Calculated properties

crystal	symmetry	system	theory	remark	result
Hf3NiIr2Ga2Al	Amm2	193Ir Mössbauer spectrum	r2SCAN meta-GGA	-	Ir isomer shift relative to Ir metal 1.37 mm/s
Ba$_{7}$H$_{12}$I$_{2}$	P$\bar{6}$	-	r2SCAN meta-GGA	-	Ba 5p orbital occupancy per atom 6.0; centre of gravity of the occupied Ba 5p states with respect to the top of the valence band -11.71 eV; H 1s orbital occupancy per atom 1.7; centre of gravity of the occupied H 1s states with respect to the top of the valence band -0.91 eV; I 5p orbital occupancy per atom 5.7; centre of gravity of the occupied I 5p states with respect to the top of the valence band -2.26 eV
scandium trialuminide	R$\bar{3}$m	-	r2SCAN meta-GGA	-	Al–Al nearest-neighbor distance 2.76 Å; Sc–Al nearest-neighbor distance 2.87 Å
Br$_{4}$Cs$_{2}$O$_{2}$Os	I4/mmm	-	r2SCAN+rVV10	-	theoretical minimum vertical gap between the valence and conduction bands 1.84 eV; theoretical energy gap including spin-orbit interaction 1.81 eV
platinum dibismuthide	Pnnm	-	r2SCAN+rVV10	-	Pt–Bi nearest-neighbor distance 2.75 Å
CaGe$_{2}$PdZn	I$\bar{4}$m2	-	r2SCAN meta-GGA	metallic, and in good metals electrons carry most of the heat	Pugh's ratio B/G 2.27; v$_{l}$ 4.63 km s⁻¹; S-wave velocity V$_{S}$ 2.44 km s⁻¹; average sound speed v$_{avg}$ 2.73 km s⁻¹; Debye temperature (Θ$_{D}$) 306 K; amorphous limit of the lattice thermal conductivity 0.75 W m-1 K-1
lithium oxalate	P2$_{1}$/c	-	r2SCAN meta-GGA	-	average Bader volume of Li 3.2 Å^3; average Bader volume of C 4.3 Å^3; average Bader volume of O 15.5 Å^3
Ti6MnTe2	P-62m	-	r2SCAN meta-GGA	-	worst-axis resistivity scaling figure of merit ρ$_{0}$ × λ 44.8 ×10⁻¹⁶ Ω m²; transport spin polarization P$_{t}$ 21 %
ScAlB3	Cmcm	-	r2SCAN meta-GGA	-	reflectance at 450 nm 40 %; reflectance at 550 nm 40 %; reflectance at 633 nm 44 %; reflectance at 650 nm 44 %
ScTl	P4/mmm	-	r2SCAN meta-GGA	-	atomic volume 22.9 Å^3/atom
K$_{2}$NaNpO$_{4}$	P2/m	-	r2SCAN meta-GGA	-	μ_0M_s 0.18 T
CuLa$_{2}$NiSi$_{4}$	Amm2	-	r2SCAN meta-GGA	-	C$_{11}$ 198 GPa; C$_{12}$ 60.4 GPa; C$_{13}$ 74.7 GPa; C$_{22}$ 162 GPa; C$_{23}$ 75.3 GPa; C$_{33}$ 187 GPa